DFT results

r2SCAN meta-GGA run on As4 Sb2 Zn3 in P21/c finished: cell volume per atom = 25.8 A^3/atom